Calculated properties

Task: estimate the r2SCAN result for LuOs2Be3 in P6/mmm.
Answer: atomic volume 13.4 Å³ per atom

Task: estimate the r2SCAN result for BaLaMn<sub>2</sub>O<sub>6</sub> in R32.
Answer: largest site-resolved magnetic moment 3.01 μ_B, J<sub>s</sub> 0.69 T, magnitude of the spin polarisation P at the Fermi energy 100 % and lowest energy among non-FM spin configurations, referenced to FM 21.4 meV per magnetic atom
In experiments on BaLaMn2O6 (A-site ordered perovskite, tetragonal, P4/mmm), the saturation moment per atom is 0.6 μB (in 5 T field, magnetization).

Q: What does r2SCAN+U+rVV10 give for Cs2TiVBr6 in P-3m1?
A: The ΔH<sub>f</sub> is -1.68 eV per atom.

Task: estimate the PBE result for MgBeB in F-43m.
Answer: compression modulus 95 GPa

Q: What does r2SCAN give for LiTiMnH<sub>6</sub> in P6<sub>3</sub>mc (ISPIN = 1)?
A: The atomic volume is 6.3 Å³ per atom.

Task: estimate the r2SCAN+rVV10 result for Tl<sub>2</sub>CuF<sub>4</sub> in P2<sub>1</sub>/c.
Answer: largest site-resolved magnetic moment 0.76 μ_B, J<sub>s</sub> 0.10 T and lowest energy among non-FM spin configurations, referenced to FM 0.0 meV per magnetic atom

Task: estimate the r2SCAN+rVV10 result for KMn4AsSe3 in Amm2.
Answer: largest site-resolved magnetic moment 3.98 μ_B, J<sub>s</sub> 0.00 T and lowest energy among non-FM spin configurations, referenced to FM -458.6 meV per magnetic atom

Q: What does r2SCAN+rVV10 give for UO<sub>2</sub>(OH) in Cm?
A: The net spin moment is 0.00 μB per atom.

Task: estimate the r2SCAN result for La<sub>2</sub>In<sub>3</sub> in P4/mbm.
Answer: density 6.82 g/cm³, formation energy ΔE<sub>cp</sub> relative to the most competing phases 28 meV atom⁻¹, atomization energy per atom 3.66 eV per atom and N(E<sub>F</sub>) 0.64 per eV per atom

Task: estimate the r2SCAN result for VMnGe in P-62m.
Answer: atomic volume 14.4 Å³ per atom

Q: What does r2SCAN give for BaAlSi<sub>5</sub>O<sub>2</sub>N<sub>7</sub> in P1?
A: The calculated E<sub>g</sub> is 4.55 eV.

Task: estimate the PBE result for Cr<sub>2</sub>VSbO<sub>8</sub> in Imm2.
Answer: density 5.33 g/cm³, formation energy ΔE<sub>cp</sub> relative to the most competing phases 33 meV atom⁻¹ and atomization energy per atom 5.31 eV per atom